When CsRh2Sb2 (space group I4/mmm) is calculated with r2SCAN+rVV10, the energy of formation is -0.56 eV/atom.
When Be on Al's site in CuAlS2 (space group Pmc21) is calculated with r2SCAN+rVV10, the room-temperature width of the acceptor's emission band is 0.19 eV.
When KNb5O8 (space group P4/m) is calculated with r2SCAN, the density is 5.86 g/cm³, the energy above competing phases is -4 meV/atom, the cohesive energy is 6.54 eV/atom and the states at Fermi level is 0.21 per eV per atom.
We ran HSE06 on Al5Ba2LiMg2N8 (space group P-1) and found that its calculated band gap with spin-orbit coupling is 3.56 eV, its density is 4.30 g/cm³ and its energy above competing phases is 8 meV/atom.
When Mg14CdZnO16 (space group P4/mmm) is calculated with r2SCAN, the density is 4.17 g/cm³, the energy above competing phases is 37 meV/atom and the cohesive energy is 4.99 eV/atom.
When N3NaTa2 (space group P63/mmc) is calculated with r2SCAN, the energy of formation is -1.07 eV/atom.
We ran HSE06 on VPO2F6 (space group P1) and found that its calculated least direct gap is 5.15 eV.
When β-magnesium molybdate is calculated with r2SCAN, the net moment is 0.00 μB/atom.
We ran r2SCAN+rVV10 on I12Mg3Sb2Sn3 (space group P3m1) and found that its energy of formation is -0.76 eV/atom.
When Cd2Sn7Te10 (space group P-3m1) is calculated with r2SCAN, the energy above competing phases is 28 meV/atom and the states at Fermi level is 0.29 per eV per atom.
We ran r2SCAN+rVV10 on the (0001) Ac2CsSb2Te2Y surface (space group R-3m) (remark: may be polar) and found that its surface energy is 0.78 J/m2.
When GeIr2Li (space group Fm-3m) is calculated with a learned potential, on slabs that it relaxed and DFT didn't, the mean surface energy of the equilibrium shape, from slabs that a learned potential relaxed and DFT didn't is 2.35 J/m², the share of the equilibrium shape on its main form of face, from slabs that a learned potential relaxed and DFT didn't is 46 %, the flatness of the equilibrium shape, from slabs that a learned potential relaxed and DFT didn't is 1, the elongation of the equilibrium shape, from slabs that a learned potential relaxed and DFT didn't is 1 and the sphericity of the equilibrium shape, from slabs that a learned potential relaxed and DFT didn't is 0.97.
When molybdenum(VI) oxide (space group P63cm) is calculated with r2SCAN+U, the density is 3.91 g/cm³ and the energy above competing phases is 9 meV/atom. Measurements on MoO3 (molybdite, Pnma) find a density of 4.71 g/cm³ (299 K, X-ray density).
When Tl3Nb2Se4 (space group R3m) is calculated with r2SCAN+rVV10, harmonic, the lowest optical phonon at Γ (negative if imaginary) by r2SCAN is 7 cm⁻¹, the highest phonon at Γ without the LO shift by r2SCAN is 316 cm⁻¹, the lowest phonon among the waves that double the cell (negative if imaginary) by r2SCAN is 1 cm⁻¹ and the top of the phonon spectrum by r2SCAN is 317 cm⁻¹.
When Li2Mg3HfW2O12 (space group R3) is calculated with r2SCAN+U, the density is 6.46 g/cm³ and the energy above competing phases is 35 meV/atom.
We ran r2SCAN on the (0001) Be8OsV3 surface (space group P3m1) and found that its surface energy is 2.98 J/m2.